Computed values

Formula & Symmetry & System & Theory & Remark & E$_{surf}$ [J/m^2] \\
\hline
Ca$_{3}$Ag$_{8}$BeV$_{16}$O$_{48}$ & P1, #1 & (101) surface plane & DFT-PBEsol & perhaps lowered by a distortion & 0.53 \\
Mo$_{3}$PtN & Pm$\bar{3}$m, #221 & (100) surface plane & DFT (r2SCAN) & - & 2.40 \\